First-principles data

| crystal | space group | case | method | remark | result |
|---|---|---|---|---|---|
| Ti2AlN | P63/mmc | - | RPBE | not checked against measurements | spin-summed Fermi surface area 21.1 Å⁻²; Fermi velocity averaged over the Fermi surface 3.97 ×10⁵ m/s; Fermi-level DOS per atom 0.498 states/(eV atom) |
| monoclinic zirconia | - | F in an interstitial position (F_{i}), total magnetic moment 1 μB for q = 0 and 0 μB for q = -1, metastable configuration at q = 0 | DD-r²SCAN | such values missed their lab check | reorganization energy in charge state 0, from the optimized geometry of charge state -1 1.44 eV; Huang–Rhys factor in charge state 0, starting from the geometry of charge state -1 35; effective vibrational energy ħΩ of the charge 0 state along the 0/-1 configuration coordinate 36 meV; reorganization energy in charge state -1, from the optimized geometry of charge state 0 1.68 eV; Huang–Rhys factor in charge state -1, starting from the geometry of charge state 0 39; effective vibrational energy ħΩ of the charge -1 state along the 0/-1 configuration coordinate 39 meV |
| reaction Ru(CH2CHCH2)(cod)* → Ru(cod)* + CH2CHCH2* on Ru(0001) | - | cod: 1,5-cyclooctadiene | optB88-vdW//rev-vdW-DF2 | this method puts whole depositions too far uphill | reaction energy with each species adsorbed separately -0.23 eV |
| bare Cu(111) | - | surface Cu atom (bonded to 9 Cu, and to Hf of the adsorbate; 0.1 Å below the adsorbate-free surface's top heavy atom) beside the adsorbed product of the step HfCl4 → HfCl3* + Cl*, coverage 1.14 per nm² | r²SCAN on r²SCAN+rVV10 geometries | the product may have lower forms | initial-state Bader charge of Cu (no core hole) -0.42 e; final-state partial charge on Cu from Bader analysis, including the charge of the core hole 0.03 e |
| gas-phase ion-pair formation e⁻ + SiH3(CH2tBu) → SiH2(CH2tBu)⁺ + H⁻ + e⁻ | - | - | B2GP-PLYP-D3(BJ)//ωB97X-D3(BJ) | not checked against measurements | Eth (thermochemical, 0 K) 10.04 eV |
| gaseous aniline⁺ | - | doublet, cation of: aniline | ωB97X-D3(BJ) | - | zero point energy (ZPE) 3.231 eV |
| clean RuAl(110) | - | F atom (in F5Mo; bonded to Mo, and to Al of the surface; F-Mo 2.06 Å, F-surface Al 1.84 Å) of reacted MoF6 (split into F5Mo (on Al and Ru) and F (on Al and Ru)), at a coverage of 1.00/nm² | PBEsol ΔSCF on r²SCAN+rVV10 geometries | not checked against measurements; other products may be lower | F 1s binding energy plus the adsorbate-free surface's work function minus the 1s binding energy of F bonded to Mo in gaseous MoF6 -3.19 eV |
| gas-phase reaction GeMe3(NEtMe) → GeHMe3 + MeN=CHMe | - | - | transition-state theory on CCSD(T)//PBE0-D3(BJ) | not checked against measurements | log10(k∞/s⁻¹) at 200 °C -22.0; log10(k∞/s⁻¹) at 300 °C -15.8; log10(k∞/s⁻¹) at 400 °C -11.4 |
| Pt(C5H7O2)2 adsorbed on the (111) facet of Pt | - | acac: acetylacetonate | rev-vdW-DF2 | this method missed its lab check on binding energies | Gibbs adsorption energy within the harmonic approximation at 200 °C and 10 Pa -0.85 eV; Gibbs adsorption energy within the harmonic approximation at 300 °C and 10 Pa -0.51 eV; Gibbs adsorption energy within the harmonic approximation at 400 °C and 10 Pa -0.17 eV |
| decomposition of chemisorbed or physisorbed CH3N(CH3)CH2CHN(CH3)CH3 to surface-bound CH3N(CH3)CH2CN(CH3)CH3 and H on Al/Ni-terminated NiAl(110) | - | - | RPBE//rev-vdW-DF2 | - | ETS − EIS, with the adsorbed reactant as initial state 1.06 eV |
| M-phase (P21/c) Hf0.5Zr0.5O2 (001) film with 2 layers of metal ions and vacuum on both sides | - | clean slab, Hf planes alternating with Zr planes, in-plane lattice optimized, areas referred to the as-cut slab | r²SCAN+rVV10 | not checked against measurements; the film left that phase as it relaxed, and what it became depends on the search | average bond length d_avg in cation layer 1 from the surface (mean of both sides of the slab) 2.049 Å |
| NH2 adsorbed on Al-terminated γ-TiAl(110) | - | 1.37 nm² of surface per periodic cell | optB88-vdW//rev-vdW-DF2 | not checked against measurements; the surface itself rearranges; at best metastable in rev-vdW-DF2 | average formation energy per adsorbed species at 13.1 per square nanometre, relative to NH3 and H2 in the gas phase -0.64 eV; average formation energy per adsorbed species at 16.1 per square nanometre, relative to NH3 and H2 in the gas phase -0.41 eV |
| adsorbate-free Rh (111) facet | - | surface Rh atom (bonded to 9 Rh, and to Si and Br of the adsorbate; 0.2 Å above the adsorbate-free surface's top heavy atom) beside reacted SiBr4 (split into BrSi (on Rh) and 3 × Br (on Rh)), at a coverage of 1.01/nm² | RPBE ΔSCF on r²SCAN+rVV10 geometries | its lab check passed, but had no case like this; other products may be lower | rhodium 3d5/2 electron binding energy below the Fermi level after calibration against a single experimental peak 306.95 eV; XPS chemical shift of Rh 3d5/2 from the substrate component -0.27 eV |
| aqueous cleavage of the Si-Si bond of SiH-Si at a corner of a ten-atom cage cut from silicon and capped with H, as on a (111) face (a cluster model of silicon) by HF | - | microsolvated by 3 extra waters, 1 mol/L etchant, direct reaction without forming an adduct, not the most favorable path found | LC-ωPBE-D3(BJ)/SMD//B3LYP-D4 | this method missed its lab check | free energy of activation ΔG_act (25 °C, max. rise from reactants or any prior minimum) 148.9 kJ/mol |
| RuCp2 adsorbed on β-Si3N4(0001) with 6.0 NH2 and 6.0 NH per nm² | - | adsorbed without dissociation, 0.67/nm² | r²SCAN+rVV10 | not checked against measurements | adsorption energy (negative if bound) -0.56 eV |
| Sn_Bi in free-standing monolayer BiOCl | - | - | dielectric-dependent range-separated hybrid r²SCAN | such values missed their lab check | E(+/-) - E_VBM 2.79 eV; E_CBM - E(+/-) 2.14 eV; (+1/-1) charge transition level relative to the vacuum level -6.01 eV |